[r²SCAN ΔSCF on r²SCAN+rVV10 geometries] Si(100)-p(2×2) (clean, buckled dimers), surface Si atom (bonded to 3 Si, and to Zr of the adsorbate; 0.2 Å below the adsorbate-free surface's top heavy atom) beside intact adsorbed ZrCp(NMe2)3, adsorbed at an areal density of 0.85/nm² (remark: its lab check passed, but had no case like this; partly dissociated, with a bond stretched by over 18%): core-level Si 2p3/2 binding energy (from the vacuum level of the adsorbate-free surface, calibrated to one measured line) = 103.67 eV, core-level Si 2p3/2 binding-energy shift (relative to the substrate's own line) = -0.58 eV, initial-state part of the Si 2p3/2 shift (relative to the substrate's own line) = -0.50 eV, final-state (screening) part of the Si 2p3/2 shift (relative to the substrate's own line) = -0.08 eV
[HSE06 ΔSCF on r²SCAN+rVV10 geometries] OH-terminated amorphous SiO2 (4.1 OH nm⁻²), Si atom (in Cl2HOSi; bonded to O and 2 Cl, and to O of the surface) of the adsorbed product of the step O-SiCl3* + H2O → O-SiCl2(OH)* + HCl (earlier: SiCl4 binds at O-H and loses Cl as HCl), adsorbed at an areal density of 0.69/nm² (remark: its lab check passed, but had no case like this; one small patch, and a learned potential made the glass; the surface is metastable, as it has a lower form; the product may have lower forms): core-level Si 2p3/2 binding energy (from the vacuum level of the adsorbate-free surface, calibrated to one measured line) = 109.16 eV, core-level Si 2p3/2 binding-energy shift (relative to the substrate's own line) = 0.25 eV